Calculated properties

| crystal | symmetry | system | functional | calculated band gap [eV] |
|---|---|---|---|---|
| α-HgNa (001) surface | - | 8.0 Å film | PBEsol+D3(BJ) | 0.00 |
| Cu$_{2}$NiPt (110) surface | Pmm2 | 4.2 Å film | PBE | 0.00 |
| B2 YIr | Pm-3m | (110) surface, 9.6 Å film | PBEsol | 0.00 |
| Pt$_{2}$ZrHfSe$_{8}$ | C2/m | - | HSEsol | 0.39 |